Calculated properties

r2SCAN run on cubic Mg12RhCu6 (Im-3) finished: absorptive part of the interband relative permittivity at 3 eV = 6.0, absorptive part of the interband relative permittivity at 5 eV = 2.8
r2SCAN run on monoclinic RhSF (P21/c) finished: shear modulus μ = 41.5 GPa, tensile modulus = 112 GPa, Poisson ratio (ν) = 0.35, crystallographic density Dx = 5.90 g/cm3, bulk modulus = 117 GPa, universal elastic anisotropy index = 1.1